[optB88-vdW] 1T-tin(IV) sulfide, freestanding sheet, number of layers: 4: computed minimum direct band gap = 1.634 eV; vs expt.: bulk SnS2 (CdI2 type (C6), P-3m1): smallest direct gap 2.88 eV (direct transition, optical absorption)
[r²SCAN] CaZn3O4 (010) surface [Amm2], thickness t = 7.8 Å (remark: doubtful: the cell's symmetry or starting geometry may have kept it from a lower structure): E_vac − E_F = 5.33 eV
[optB88-vdW] PbSnO2Cl2 [Pc]: m_e* = 0.86 m₀
[r²SCAN] niobium mononitride, film, in (10-10) orientation,, t ≈ 10 Å, outermost Nb atoms replaced with Mo: magnetization M = 0.20 μ_B/atom
[LDA] In5NAs4 [R3m]: density of electronic states g(E) within roughly 0.2 eV on either side of the Fermi level = 0.109 states/eV per atom
[PBE] CoMg3ZnO5 [Imm2] (remark: doubtful): density of electronic states g(E) within roughly 0.4 eV on either side of the Fermi level = 0.302 states/eV per atom, spin polarization near E_F = -80.25 %
[PBE] ZrTiGe2Si2 (100) surface [C2], thickness t = 4.4 Å: specific surface energy = 1.26 J/m^2
[GW (G0W0@PBEsol)] potassium fluorotitanate [P-3m1]: computed band gap E_g = 8.78 eV
[PBEsol] silicon nitride, film, in (0001) orientation,, t ≈ 7 Å, outermost N atoms replaced with Sb: E_vac − E_CBM = 3.77 eV
[PBE] MnNi2Al [Fm-3m]: density of electronic states g(E) within roughly 0.4 eV on either side of the Fermi level = 0.677 states/eV per atom, spin polarization near E_F = -32.90 %, highest spin moment of any atom = 3.277 μB
[r²SCAN] Hf2N2O (100) surface [C2/m], thickness t = 4.4 Å: ionization potential = 5.04 eV
[PBEsol] ThAl2 [P6/mmm], neutral missing Al atom (V_Al), Al-rich case, periodic cell with 36 atoms: formation energy = 2.03 eV